Simulation summary

Li2SiO3 (dilithium metasilicate) (Cmc2_1) by r2SCAN → ion-clamped dielectric constant (r²SCAN) 2.56
BeSO4 (I-4) by r2SCAN → ion-clamped dielectric constant (r²SCAN) 2.39
Hf2N2IBr (P21/m) by r2SCAN → ion-clamped dielectric constant (r²SCAN) 5.59
TlF (thallium monofluoride) (Pbcm) by r2SCAN → ion-clamped dielectric constant (r²SCAN) 4.45
CdBr (I4/mmm) by r2SCAN → ion-clamped dielectric constant (r²SCAN) 5.62
Rb4CuCl5 (C2/m) by r2SCAN → ion-clamped dielectric constant (r²SCAN) 2.34
Pb2CdI6 (P-31m) by r2SCAN → ion-clamped dielectric constant (r²SCAN) 5.34
Ca26MgO27 (Fm-3m) by r2SCAN → ion-clamped dielectric constant (r²SCAN) 3.52
wolframite-type scandium orthotantalate (P2/c) by r2SCAN → ion-clamped dielectric constant (r²SCAN) 4.66
LiLuO2 (I4_1/amd) by r2SCAN → ion-clamped dielectric constant (r²SCAN) 3.65
Ba2InSbTe5 (Cmc2_1) by r2SCAN → ion-clamped dielectric constant (r²SCAN) 9.87
scheelite-type lead tungsten oxide (I4_1/a) by r2SCAN → ion-clamped dielectric constant (r²SCAN) 4.57; vs expt.: electronic permittivity 4.3 (single crystal, in the basal plane, 293 K, infrared reflectivity oscillator fit)
BaBr2·2H2O (I4mm) by r2SCAN → ion-clamped dielectric constant (r²SCAN) 2.78
Be2SiO4 (beryllium orthosilicate) (P2_1/c) by r2SCAN → ion-clamped dielectric constant (r²SCAN) 2.75
V2Si2O9 (C2/c) by r2SCAN → ion-clamped dielectric constant (r²SCAN) 3.69
KYO2 (R-3m) by r2SCAN → ion-clamped dielectric constant (r²SCAN) 3.34
CaMgSn2O6 (R3) by r2SCAN → ion-clamped dielectric constant (r²SCAN) 3.83
Ca3Mg2Sb2Te2 (R-3m) by r2SCAN → ion-clamped dielectric constant (r²SCAN) 7.23
MgIn2Se4 (I-4) by r2SCAN → ion-clamped dielectric constant (r²SCAN) 5.98
Ba(OH)Br·2H2O (P4/nmm) by r2SCAN → ion-clamped dielectric constant (r²SCAN) 2.82
pyrochlore cadmium pyroantimonate by r2SCAN → ion-clamped dielectric constant (r²SCAN) 4.20
triclinic lithium titanium oxyphosphate by r2SCAN → ion-clamped dielectric constant (r²SCAN) 3.69
wurtzite gallium monophosphide (P6_3mc) by r2SCAN → ion-clamped dielectric constant (r²SCAN) 9.16; vs expt.: GaP (F-43m): electronic permittivity 9.08
cadmium metagermanate ilmenite by r2SCAN → ion-clamped dielectric constant (r²SCAN) 4.19